{"compound": "HfTiNbGa", "space_group": "P4mm", "method": "MACE-MPA-0 (machine-learned potential)", "wavenumber of the lowest-lying optical phonon at the Brillouin zone centre (negative if imaginary) [1/cm]": 100.7}